When a neutral Ru vacancy (next to 3 Mo, 5 Ru and 4 W) in Mo₃Ru₇W₃ (R3m, #160) (52-atom supercell) is calculated with HSE06, the density of states within about 0.4 eV of the Fermi level is 0.719 states/eV per atom.
When neutral interstitial Na in O3-sodium titanium disulfide (R3̄m, #166) (28-atom supercell) is calculated with HSE06, the density of states within about 0.4 eV of the Fermi level is 0.293 states/eV per atom.
When Al₁₂Co₇ (P1̄, #2) is calculated with PBEsol, the density of states within about 0.4 eV of the Fermi level is 0.608 states/eV per atom.
When a neutral Fe-on-Mn antisite defect (next to 4 Fe and 8 Mn) in CrFe₂Mn₅ (I4/mmm, #139) (32-atom supercell) is calculated with PBEsol (remark: doubtful), the density of states within about 0.4 eV of the Fermi level is 1.196 states/eV per atom, the spin polarisation near the Fermi level is 0.89 %, the net spin moment of the cell is 29.74 μB and the largest spin moment on one atom is 1.944 μB.
We ran PBEsol on a Fe-for-Au substitution (next to 9 Au and 3 Sn) in ζ′-Au₅Sn (1 of 20 replaced) and found that its density of states within about 0.4 eV of the Fermi level is 0.391 states/eV per atom, its spin polarisation near the Fermi level is -31.39 %, its net spin moment of the cell is 3.303 μB and its largest spin moment on one atom is 2.995 μB.
We ran r²SCAN on Lu substituting for Y (next to 4 Pt and 8 Si) in Y2PtSi3 (Fmmm) (1 in 8) and found that its density of states within about 0.4 eV of the Fermi level is 0.328 states/eV per atom.
When a Bi-for-Sb substitution in LaNiRhSbSn (Cmme, #67) (1 of 6 replaced) is calculated with MS1, the density of states within about 0.4 eV of the Fermi level is 0.553 states/eV per atom.
When CrPd6Ru2 (Immm) is calculated with r²SCAN (remark: doubtful), the density of states within about 0.4 eV of the Fermi level is 0.872 states/eV per atom, the spin polarisation near the Fermi level is -14.56 % and the largest spin moment on one atom is 2.966 μB.